1. 4H-silicon carbide (space group P63mc, no. 186), Zn_Si center, 4H, charge state +1, S = 3/2, hexagonal Si site, approximately C_3v symmetry: PBEsol on HSE06 geometries net spin on all the C atoms 2.57 electrons, net spin on all the Si atoms 0.24 electrons, net spin on all the Zn atoms 0.19 electrons
2. polar orthorhombic (Pca21) Hf0.5Zr0.5O2 with Si on 6.25% of the cation sites, polar-phase (001) in-plane lattice, ε∥ = +2%, this phase in its lowest-energy epitaxial orientation, single quasirandom Hf15Zr15Si2O64 supercell: HSE06 on r2SCAN+rVV10 geometries (remark: not checked against measurements) calculated band gap (counting any defect levels) 5.69 eV
3. gaseous Al(O)Me⁻, doublet, anion of: methyloxoaluminium: ωB97X-D3(BJ) zero-point energy 1.009 eV, lowest harmonic wavenumber 67 cm-1, highest harmonic wavenumber 3107 cm-1
4. the gas-phase dissociation FeI(CO)3⁺ → Fe(CO)3⁺ + I: ωB97M-V//ωB97X-D3(BJ) (remark: not checked against measurements; far from the other functionals; a ground state's spin is unsure) dissociation energy at 0 K 1.59 eV
5. tetragonal LiCu2P2 (space group I4/mmm, no. 139), crystal structure from r2SCAN: r2SCAN + Boltzmann transport with a constant mean free path (remark: this method missed its lab check) ordinary weak-field Hall coefficient at 295 K (negative if electron-like) (field along a) 2.65 ×10⁻¹⁰ m³/C, ordinary weak-field Hall coefficient at 295 K (negative if electron-like) (field along c) 1.55 ×10⁻¹⁰ m³/C, ordinary weak-field Hall coefficient at 295 K (negative if electron-like) (averaged over directions) 2.28 ×10⁻¹⁰ m³/C
6. hydroxylated (101) surface of α-cristobalite SiO2, initially with 4.9 single silanol groups nm⁻², after adsorbing 0.6 HF nm⁻², lateral cell area of 1.63 nm²: r2SCAN+rVV10 shift of the vacuum level from the unmodified surface (against the potential deep in the slab) 0.16 eV
7. NH3* + Br* → NH2* + HBr* on Mo(111): optB88-vdW//rev-vdW-DF2 (remark: not checked against measurements) reaction energy (each species adsorbed separately) 1.80 eV
8. the transition state in the aqueous cleavage of the Si-O bond of Si(CH3)3-OSiH3 (a cluster model of a low-k organosilicate) by water (helped by acetic acid), 3 further explicit waters, etchant at 1 mol/L, direct path with no adduct; at this point: Si-O forms, Si-O breaks and H transfer: ωB97M-V/SMD//B3LYP-D4 Si-O Wiberg bond order (bond to the leaving group) 0.30, intrinsic atomic orbital charge on the central Si 1.50 e, intrinsic atomic orbital charge on the leaving O -0.88 e, Si-O Wiberg bond order (forming bond) 0.38
9. amorphous 2:1:1 indium-gallium-zinc oxide, O atom (bonded to 2 In, 1 Ga and 1 Zn; to 2 In and 1 Ga without the defect; 2.13 Å from the defect) at an O vacancy (charge 0; the missing O was bonded to 3 In and 1 Ga; nearest metals In at 1.5 Å, In at 1.9 Å, Ga at 2.4 Å, In at 2.8 Å and Zn at 3.2 Å): LAK on r2SCAN geometries (remark: such values missed their lab check; a learned potential made the glass; includes a lasting rearrangement of the glass) quadrupole coupling C_Q of ¹⁷O 4.05 MHz
10. N-for-O substitution in amorphous In-Zn oxide with 5 In to every 1 Zn, O site, d(In–O) = 2.04, 2.11, 2.15 Å in the defect-free cell, EF = E_CBM, chemical potentials from ½N2 and ½O2: HISS (remark: a learned potential made the glass; not checked against measurements, and a related check on crystals missed; one site in one model) formation energy (charge +1) 6.18 eV, formation energy (charge -1) 4.04 eV
11. gaseous hydrogen cyanide (HCN), N atom (bonded to C), molecule in isolation: r2SCAN ΔSCF on r2SCAN+rVV10 geometries core-level N 1s binding energy (from the vacuum level, calibrated to one measured line) 406.67 eV, core-level N 1s binding-energy shift (relative to N bonded to 3 H in gaseous NH3) 1.15 eV, initial-state part of the N 1s shift (relative to N bonded to 3 H in gaseous NH3) 1.22 eV, final-state (screening) part of the N 1s shift (relative to N bonded to 3 H in gaseous NH3) -0.07 eV
12. theta-alumina, N_O center, charge 0, spin 1/2, on the O site with 3 Al at a mean 1.79 Å, about Cs symmetry, nucleus: Al with 5 O at 1.88 to 2.02 Å and 1 N at 1.91 Å, 1.91 Å from the atom with the most spin: r2SCAN on HSE06 geometries (remark: the isotropic part lacks core polarization) isotropic ²⁷Al hyperfine coupling a -30.8 MHz, axial ²⁷Al hyperfine coupling b (A∥ = a + 2b) 0.62 MHz
13. diamond-cubic germanium, Mg_i center, atoms exchanged with reservoirs of the pure elements: HSE06 hybrid DFT (remark: an unsure finite-size correction; a lower state may be missing; not checked against measurements) formation energy with Fermi level in mid gap 1.88 eV, most stable charge with Fermi level in mid gap 2 e, formation energy with Fermi level at valence band top (charge +2) 1.12 eV, formation energy with Fermi level at valence band top (charge +1) 1.81 eV
14. bare copper(111), reaction C2H5O* → C2H5* + O* at a full inhibitor layer of ethanol (bound by EtOH → C2H5O* + ½ H2; 4.7 per nm²), lateral cell area: 1.48 nm²: optB88-vdW//r2SCAN+rVV10 (remark: r2SCAN+rVV10 missed its lab check on layers' densities and losses; the products may lie far above their lowest places) reaction energy (to the adsorbed products) 1.04 eV
15. ilmenite modification of CaSnO3, relaxed to zero stress: DFT-LDA (remark: not checked against measurements; the ilmenite-type cell's phonons weren't tested) energy relative to the perovskite phase 63.8 meV per formula unit
16. the gas-phase dissociative ionization e⁻ + IrF4 → IrF3⁺ + F + 2 e⁻: ωB97M-V//ωB97X-D3(BJ) (remark: not checked against measurements; includes a large, rough spin-orbit shift; a ground state's spin is unsure) thermochemical threshold energy at 0 K 14.60 eV
17. Ru (space group P63/mmc), Mo on Ru's site at the coherent twin boundary on (10-11): r2SCAN meta-GGA Bader charge of Mo (on the tighter site in the fault plane) 0.84 e, distance from Mo to its nearest atom (on the tighter site in the fault plane) 2.519 Å, Bader charge of Mo (far from the fault) 0.85 e, distance from Mo to its nearest atom (far from the fault) 2.652 Å, relaxation volume (far from the fault) 2.0 Å³
18. nitrided 4H-SiC(11-20)/SiO2 stack, C atom (bonded to 3 Si at 1.79 to 1.80 Å; 0.0 Å from the defect's centre; 0.7 Å into the 4H-SiC from the interface) at a C dangling bond (backed by three Si) (charge -1; 0.7 Å into the 4H-SiC from the interface) in a stack: HSE06 ΔSCF (remark: atoms' shifts narrowly missed their lab check; one small model of the interface) core-level C 1s binding-energy shift (relative to the mean line inside the 4H-SiC without the defect) -2.06 eV
19. gaseous RuF(OH), name: fluoro(hydroxo)ruthenium: B2GP-PLYP-D3(BJ)//ωB97X-D3(BJ) (remark: not checked against measurements) vertical ionization energy 9.82 eV, vertical electron affinity 1.65 eV, adiabatic electron affinity 1.77 eV, anion vertical detachment energy 1.89 eV
20. gas-phase reaction MnCp(CO)2(PF3) → MnCp(CO)(PF3) + CO: PBE0-D3(BJ) Mn-C distance to the leaving ligand in the reactant 1.772 Å, total Wiberg-Mayer bond order to the leaving ligand 1.03, relaxed force constant of the bond that breaks 344 N/m, Bader charge on the leaving ligand in the reactant -0.26 e, electronic dissociation energy to unrelaxed fragments 261 kJ/mol
21. wurtzite AlN with substitutional Be on 12.5% of cations, charge-compensated by N vacancies on 4.17% of the N sublattice, unstressed, disorder represented by a single Al42Be6N46 quasirandom cell: r2SCAN meta-GGA static permittivity perpendicular to c (at fixed strain) 7.71, static permittivity along c (at fixed strain) 9.29
22. InGaZnO4 (amorphous, quench rate = 3 K/ps), O atom (neighbours Ga at 1.78 Å (which has 4 O), Zn at 1.92 Å (4 O), Zn at 1.95 Å (5 O); 2.55 Å from the defect) at an O vacancy holding one H (charge -1; as H on metal; the missing O was bonded to 2 In, 1 Ga and 1 Zn; nearest metals Zn at 1.7 Å, Ga at 1.7 Å, In at 2.0 Å, In at 2.3 Å and Zn at 3.2 Å): r2SCAN meta-GGA (remark: such values missed their lab check; a learned potential made the glass; it may ionize in a larger cell; metals trap two of the electrons, and in HSE06 such forms are almost never as stable as charge +1) quadrupole coupling C_Q of ¹⁷O -5.93 MHz, field-gradient asymmetry η 0.67
23. amorphous HfO2 with 6.7 OH per nm², methoxo(methyl)bis(methylcyclopentadienyl)hafnium adsorbed on a full inhibitor layer of butanethiol (bound by BuSH + OH* → C4H9S* + H2O; 3.3 per nm²), less one molecule per cell,, 1.19 nm² cell, gas at 10 Pa: transition-state theory on r2SCAN+rVV10 (remark: not checked against measurements; one patch of a glass that a learned potential made; with estimated vibrations) log10 of the equilibrium fractional coverage by the intact molecule, ignoring reactions (250 °C) -7.0
24. gaseous SnMe2(OH)2⁻, doublet, anion of: dihydroxodimethyltin: ωB97X-D3(BJ) O-Sn-O angle 160 degrees